Simulation summary

Formula	Space group	Case	Functional	Remark	Result
layered LiNbO2	-	+2% uniaxial strain along [11-20]	PET-MAD-S 1.6+D3(BJ) (machine-learned potential)	-	energy difference ΔE with respect to the unstrained lattice 3.974 meV atom⁻¹; tension-positive uniaxial stress 6.675 GPa
RuTi5	Cmmm	+3% uniaxial strain along [100]	CHGNet 0.3.0 (machine-learned potential)	-	energy difference ΔE with respect to the unstrained lattice 2.618 meV atom⁻¹; tension-positive uniaxial stress 1.642 GPa
CdSnTe2	P3m1	-1.5% biaxial strain in the (0001) plane	rVV10	-	energy difference ΔE with respect to the unstrained lattice 2.613 meV atom⁻¹; average in-plane stress (σ_xx + σ_yy)/2 (tensile > 0) -0.745 GPa
W5Ag	Cmmm	+2% biaxial strain in the (001) plane, other dimensions held	EAM (force field)	-	energy difference ΔE with respect to the unstrained lattice 23.64 meV atom⁻¹; average in-plane stress (σ_xx + σ_yy)/2 (tensile > 0) 11.21 GPa
rhombohedral KNbO3	-	+0.5% uniaxial strain along [1-100]	r²SCAN	doubtful: the cells may differ in a second way, such as a distortion that only some of them made, so their differences needn't come from the stated change	energy difference ΔE with respect to the unstrained lattice 0.006 meV atom⁻¹; tension-positive uniaxial stress 0.107 GPa
InLiPtZr	F-43m	+1% biaxial strain in the (001) plane	AM05	-	energy difference ΔE with respect to the unstrained lattice 1.984 meV atom⁻¹; average in-plane stress (σ_xx + σ_yy)/2 (tensile > 0) 1.814 GPa
L10 CoPt	P4/mmm	-1.2% uniaxial strain along [110]	MACE-MPA-0 (machine-learned potential)	-	energy difference ΔE with respect to the unstrained lattice 1.294 meV atom⁻¹; tension-positive uniaxial stress -2.536 GPa
F6K3Zn	P-1	+3% biaxial strain in the (001) plane, other dimensions held	HSE03	-	energy difference ΔE with respect to the unstrained lattice 6.517 meV atom⁻¹; average in-plane stress (σ_xx + σ_yy)/2 (tensile > 0) 1.847 GPa
Ag3Tl2BiO6	C2/m	+1.6% biaxial strain in the (100) plane, other dimensions held	vdW-DF-cx	-	energy difference ΔE with respect to the unstrained lattice 6.182 meV atom⁻¹; average in-plane stress (σ_xx + σ_yy)/2 (tensile > 0) 3.482 GPa
InBSb2	P-4m2	-1% uniaxial strain along [100]	HSE06	-	energy difference ΔE with respect to the unstrained lattice 0.816 meV atom⁻¹; tension-positive uniaxial stress -1.016 GPa
Br2K	C2/m	+3% biaxial strain in the (100) plane	AM05	-	energy difference ΔE with respect to the unstrained lattice 2.710 meV atom⁻¹; average in-plane stress (σ_xx + σ_yy)/2 (tensile > 0) 0.333 GPa
Al5N2P2Sb	R3m	+2.25% uniaxial strain along [11-20], other dimensions held	HSE06	-	energy difference ΔE with respect to the unstrained lattice 2.686 meV atom⁻¹; tension-positive uniaxial stress 2.612 GPa